DFT results

1. SrCl2 (111) (Fm-3m)/LuTaO4 (010) (P2/c): r2SCAN+rVV10 interfacial work of separation 0.33 J/m2, shortest nearest-neighbor distance across the interface 2.62 Å, interface dipole potential -0.09 eV